DFT results

RPBE//r²SCAN+rVV10 gives the reaction O-Co(iPr-amd)* + H2O + H2O → O-Co(OH)* + HiPr-amd + H2O (co-reactant's ligand exchange; following O-H* + Co(iPr-amd)2 → O-Co(iPr-amd)* + HiPr-amd; the grafted Co is bonded to one O and one OH of the surface; iPr-amd = N,N'-diisopropylacetamidinato) on α-cristobalite SiO2(101) surface with a single-silanol density of 4.9 nm⁻² (surface cell area 1.63 nm²) (remark: not checked against measurements; the reference surface isn't in its lowest form; the reference surface relaxed to a lower form) a co-adsorption energy of both molecules before reaction, negative if bound of -0.52 eV, a reaction energy from separated reactants to separated products of -0.09 eV, an energy of the adsorbed products relative to the separated reactants, before desorption of -0.63 eV and a total desorption energy of the two gaseous products of 0.54 eV.
HSE06-D3(BJ)//r²SCAN+rVV10 gives the etch step (*N)2SiF2 + HCl(g) + H2O(g) → (*N)SiClF2 + *NH + H2O(g) (HCl breaking the Si-N back bond, with H2O as the proton's relay; once the site has reacted with 1 HF; the site also has a dative bond to *NH2) on β-Si3N4(0001) with 6.0 NH2 and 6.0 NH per nm² (1.50 nm² cell) (remark: not checked against measurements; a lower adsorbed state, with the proton already passed, may exist) a co-adsorption energy of the two reactant molecules (negative if bound) of -1.02 eV.
HSE06-D3(BJ)//r²SCAN+rVV10 gives the etch step *Al + *OH + HF(g) + HF(g) → *Al-F + HF(g) + H2O(g) (HF turning OH into H2O, with a second HF as the proton's relay) on (10-10)-oriented AlN with one Al–OH bond per surface Al and one N–H bond per surface N (0.93 nm² supercell) (remark: not checked against measurements; the surface is metastable, as it has a lower form) a co-adsorption energy of the two reactant molecules (negative if bound) of -1.46 eV, a reaction energy from separated reactants to separated products of -0.38 eV, a reaction energy ΔE at the most favourable site found (isolated reactants to isolated products) of -0.38 eV, a reaction energy before product desorption (relative to isolated reactants) of -1.25 eV and a total desorption energy of the two gaseous products of 0.87 eV.
HSE06-D3(BJ)//r²SCAN+rVV10 with a ωB97M-V cluster correction predicts that the etch step (*Ge)2(*GeH)Ge(OH) + HF(g) + H2O(g) → (*Ge)(*GeH)GeF(OH) + *GeH + H2O(g) (HF breaking the Ge-Ge back bond, with H2O as the proton's relay) on Ge(100)-(2×1), with one OH and one H on each dimer, and every OH on the same side of the row (at the Ge that starts bonded to O at 1.80, Ge at 2.44, Ge at 2.45 and Ge at 2.52 Å, whose 2.44 Å bond breaks, 1.28 nm² cell) (remark: not checked against measurements) has a co-adsorption energy of the two reactant molecules (negative if bound) of -1.45 eV, a reaction energy from separated reactants to separated products of -0.04 eV, a reaction energy before product desorption (relative to isolated reactants) of -0.61 eV and a desorption energy E_des of the volatile product of 0.57 eV.
HSE06-D3(BJ)//r²SCAN+rVV10 predicts that the etch step (*Si)(*SiH)2SiF + HF(g) + NH3(g) → (*SiH)2SiF2 + *SiH + NH3(g) (HF breaking the Si-Si back bond, with NH3 as the proton's relay) on Si(110) surface with each topmost Si atom bonded to one H atom (1.25 nm² supercell) (remark: not checked against measurements) has a co-adsorption energy of the two reactant molecules (negative if bound) of -0.94 eV, a reaction energy from separated reactants to separated products of -0.79 eV, a reaction energy before product desorption (relative to isolated reactants) of -0.98 eV and a desorption energy E_des of the volatile product of 0.20 eV.
rev-vdW-DF2//r²SCAN+rVV10 predicts that the etch step (*GeH)(*Si)2Si(OH) + HF(g) + H2O(g) → (*GeH)(*Si)SiF(OH) + *SiH + H2O(g) (HF breaking the Si-Si back bond, with H2O as the proton's relay) on Si0.5Ge0.5(100) with coadsorbed OH (on every dimer Si) and H (on every dimer Ge) in an alternating-side pattern along the row (Si site with initial bond lengths Si–O 1.66 Å, Si–Si 2.35 and 2.36 Å, Si–Ge 2.47 Å, cleavage of the 2.35 Å bond, 1.22 nm² surface cell) (remark: not checked against measurements; one random arrangement of the alloy) has a co-adsorption energy of the two reactant molecules (negative if bound) of -1.25 eV and a reaction energy ΔE at the most favourable site found (isolated reactants to isolated products) of -0.91 eV.
rev-vdW-DF2//r²SCAN+rVV10 gives the etch step (*NH)2(*O)Si(OH) + HF(g) + H2O(g) → (*NH)(*O)SiF(OH) + *NH2 + H2O(g) (HF breaking the Si-N back bond, with H2O as the proton's relay) on amorphous Si2N2O surface with 1.7 NH2/nm², 3.4 OH/nm² and 3.4 NH/nm² (Si center, neighbors before reaction O (1.62 Å), O (1.66 Å), N (1.70 Å) and N (1.73 Å), scission of the 1.73 Å bond, 1.18 nm² cell) (remark: not checked against measurements; one patch of a glass that a learned potential made; one site of one small amorphous model; the surface is metastable, as it has a lower form) a co-adsorption energy of the two reactant molecules (negative if bound) of -1.58 eV.
r²SCAN+rVV10 gives the etch step *GaF + *N + HF(g) + H2O(g) → *GaF-F + *N-H + H2O(g), where F is shared with Ga (HF splitting its H-F bond over GaF and N, with H2O as the proton's relay) on GaN(0001) with 75 % F coverage relative to top-layer Ga (starting geometry around one N atom: N-Ga bonds of 1.95, 1.97, 1.98 and 1.99 Å, in a cell of 1.05 nm²) (remark: not checked against measurements; other bonds change too; the polar slab has an unscreened field) a co-adsorption energy of both molecules before reaction (negative if bound) of -3.34 eV.